r2SCAN+rVV10 predicts that substitutional Ni on the Al site (Ni$_{Al}$) in zinc aluminate spinel (substitution level 1/16) has a theoretical widest gap near the Fermi level of 1.837 eV.

DFT-HSE06 predicts that In6AlSb7 [P1] has a theoretical widest gap near the Fermi level of 0.647 eV and a theoretical gap between filled and empty levels of 0.647 eV.

DD-RSH-CAM gives cubic rubidium trifluorocadmate [No. 221] a theoretical widest gap near the Fermi level of 8.750 eV and a theoretical gap between filled and empty levels of 8.750 eV.

As measured, PbO (α-PbO litharge, tetragonal, P4/nmm) has a band gap of 1.92 eV. RS-DDH gives tetragonal plumbous oxide [No. 87] a theoretical widest gap near the Fermi level of 2.348 eV and a theoretical gap between filled and empty levels of 2.348 eV.

HISS predicts that substitutional As on the Sb site (As$_{Sb}$) in monoclinic Ca$_2$MnSbO$_6$ [No. 12] (substitution level 1/4) (remark: not the ground state) has a theoretical widest gap near the Fermi level of 3.282 eV, a theoretical gap between filled and empty levels of 3.282 eV, a net spin moment of the cell of 16 μB and a largest spin moment on one atom of 3.485 μB.

DFT-r2SCAN predicts that Br substituting for Se in Ga2SSeTe [Cc] (1 in 6) has a theoretical widest gap near the Fermi level of 1.336 eV and a theoretical gap between filled and empty levels of 0.000 eV.

DFT-HSE06 gives a neutral Cd vacancy (site 2 of 2) in BeCd4Te5 [Imm2] (30-atom cell) a theoretical widest gap near the Fermi level of 1.728 eV and a theoretical gap between filled and empty levels of 0.000 eV.

Measurements on undoped CaF2 (Fm-3m) find a band gap of 12.0 eV (298 K). DFT-HSE06 predicts that a neutral F vacancy (4-fold site) in CaF2 [P-62m] (54-atom cell) has a theoretical widest gap near the Fermi level of 6.897 eV, a theoretical gap between filled and empty levels of 2.023 eV, a net spin moment of the cell of 1 μB and a largest spin moment on one atom of 0.050 μB.

rMGGAC gives substitutional C on the N site (C$_{N}$) in orthorhombic MgHN [No. 40] (substitution level 1/16) a theoretical widest gap near the Fermi level of 1.560 eV and a theoretical gap between filled and empty levels of 1.302 eV.

HSE06+D3(BJ) gives triclinic Se$_{18}$S$_8$I [No. 1] (distant pair) (remark: doubtful) a theoretical widest gap near the Fermi level of 0.903 eV.

In experiments on YCuO2 (phase not stated), the optical gap is 3.5 eV. GW (G₀W₀@r2SCAN) gives 3R-YCuO$_2$ a theoretical widest gap near the Fermi level of 3.646 eV and a theoretical gap between filled and empty levels of 3.646 eV.

r2SCAN+rVV10 gives monoclinic gold(III) phosphate [No. 15] a theoretical widest gap near the Fermi level of 2.265 eV and a theoretical gap between filled and empty levels of 2.265 eV.